PBEsol+DMFT run on Fe6Co (space group R-3m), (0001) face, 11.3 Å thick film finished: largest lasting moment of a d shell in the paramagnet = 2.623 μB, largest instantaneous moment of a d shell = 2.811 μB
DFT (PBEsol) run on MgYAu4Al2 (space group R-3m), neutral Al vacancy, simulation box of 32 atoms finished: density of states within about 0.4 eV of the Fermi level = 0.372 states/eV per atom
HSE06 hybrid DFT run on Fe7Ni3 (space group C2/m), (100) face, 12.6 Å thick film finished: work function = 4.23 eV
DFT (PBEsol) run on SnGe5Te6 (space group Pm), neutral Ge vacancy (site 3 of 3), 24-atom cell, from the pure elements (remark: doubtful) finished: defect formation energy = 0.57 eV
PBEsol+DMFT run on MnBi2GeS6 (space group R3) (remark: not the ground state; doubtful: the result may owe much to the strain of another method's geometry) finished: largest lasting moment of a d shell in the paramagnet = 3.656 μB, largest instantaneous moment of a d shell = 3.836 μB
rVV10 run on CaAu2GeS2Se2 (space group C2), Ga dopant on a Ge site, sublattice concentration 1/4 finished: calculated widest gap near the Fermi level = 0.621 eV, calculated gap between filled and empty levels = 0.000 eV
DFT (PBEsol) run on Ti6Ta2Mo (space group P-3) finished: bulk modulus = 143 GPa
DFT (PBEsol) run on In7GaAs5Sb3 (space group Pm), neutral As-on-Sb antisite (site 2 of 3), 32-atom cell, from the pure elements finished: defect formation energy = -0.28 eV
HSE06 hybrid DFT run on YCrPt6 (space group P4/mmm), neutral Y-on-Pt antisite defect (next to 8 Pt and 4 Y), simulation box of 32 atoms (remark: doubtful: the cells may be in different spin or electronic states, so their differences needn't come from the stated change) finished: density of states within about 0.4 eV of the Fermi level = 0.481 states/eV per atom, spin polarisation near the Fermi level = 18.47 %, net spin moment of the cell = 12.31 μB
HSE06 hybrid DFT run on VMoC (space group Pca21), S dopant on a C site, sublattice concentration 1/8 (remark: doubtful: it includes the strain energy of another functional's geometry) finished: substitution energy = 1.47 eV
r2SCAN+D3(BJ) run on VPt3S4Se4 (space group Pm), two-dimensional structure, number of layers: 1 (remark: doubtful) finished: ionization potential = 5.67 eV
r2SCAN+rVV10 run on WMo3S2Se6 (space group Pm), Cr dopant on a Mo site (site 2 of 3), sublattice concentration 1/6 finished: substitution energy = 1.07 eV
r2SCAN meta-GGA run on Ta2Mo3S5Se5 (space group Cm), two-dimensional structure, number of layers: 1 finished: density of states within about 0.2 eV of the Fermi level = 0.393 states/eV per atom
HSE06 hybrid DFT run on Ca3Pd2Au, (110) film, about 7 Å thick, with Ag for the outermost Au finished: work function = 3.12 eV
HSE06 hybrid DFT run on Ta3Nb2TiC6 (space group P1), neutral Nb vacancy (site 1 of 2), simulation box of 24 atoms finished: density of states within about 0.4 eV of the Fermi level = 0.211 states/eV per atom
r2SCAN meta-GGA run on Na2YInI6 (space group R3), neutral Na vacancy (site 2 of 2), simulation box of 30 atoms finished: net spin moment of the cell = 1 μB, largest spin moment on one atom = 0.335 μB
HSE06+D3(BJ) run on TiVPtSe6 (space group Cm) (remark: doubtful: the run may have ended in a false, metastable or unconverged electronic or spin state) finished: net moment = 0.12 μB per atom
DFT (PBEsol) run on La2Ir2Cu (space group C2/m), Ba dopant on a La site, sublattice concentration 1/12 (remark: doubtful: it relaxed to a cell whose proportions differ from the given one's by over 8%) finished: density of states within about 0.4 eV of the Fermi level = 0.595 states/eV per atom
HSE06 hybrid DFT run on Ga2AlBP4 (space group P3m1) finished: calculated widest gap near the Fermi level = 1.505 eV, calculated gap between filled and empty levels = 1.505 eV
DFT (PBEsol) run on RhPt (space group R-3m) finished: density of states within about 0.2 eV of the Fermi level = 1.624 states/eV per atom, mean Fermi velocity = 3.928 10⁵ m/s
HSE06 hybrid DFT run on ZrMnGe2 (space group P4/nmm), (100) face, 11.2 Å thick film finished: net moment = 0.89 μB per atom
r2SCAN meta-GGA run on Nb2TaMo3W3 (space group Cm) finished: mean distance from W to its 8 nearest neighbours = 2.769 Å, mean distance from Mo to its 8 nearest neighbours = 2.765 Å
DFT-LDA run on ScSbSe3 (space group R3m) finished: mean electron mass = 0.67 electron masses
WC run on Pb5Se2Te3 (space group Immm) finished: calculated band gap = 0.52 eV